{"compound": "c-elemental silicon", "system": "C interstitial adjacent to a F interstitial, charge -1, Cs symmetry, local vibrational mode: the 3rd highest of 3 found about its light atoms, mainly a stretch of Si-F", "method": "HSE06 at r2SCAN's lattice", "remark": "further local modes may be missing", "vibrational wavenumber in the harmonic approximation using a cell with 64 sites and a single k point [1/cm]": 702}